thermal ALD of Rh on the Rh(211) surface from alternating pulses of [RhCl(PF3)2]2 and N2H4 (doses: 10 Pa for 2 s then 100 Pa for 10 s, with 5 s purges) was studied in a mean-field microkinetic model on optB88-vdW//rev-vdW-DF2 (worse than guessing on published processes) (remark: this model missed its lab check; every site acts as a step edge in the model; near this end, growth may be false, as it's under a layer whose volatility is assumed), where its low-temperature edge of the ALD window for temperatures scanned from 50 to 400 °C equals 50 °C.

Within a mean-field microkinetic model on RPBE//rev-vdW-DF2 (worse than guessing on published processes), thermal atomic layer deposition of molybdenum on Mo(110) with molybdenum acetylacetonate (Mo(acac)3) followed by O2 and then CH3OH (doses: 10 Pa for 2 s then 100 Pa for 10 s then 100 Pa for 10 s, with 5 s purges, acac: acetylacetonate) (remark: this model missed its lab check; the precursor already loosens a ligand as it lands; the model has no sink for the precursor's carbon, so any that stays limits growth; saturation is unsure, as dense layers rebuild the surface) is found to have a low-temperature edge of the ALD window for temperatures scanned from 50 to 400 °C of 250 °C.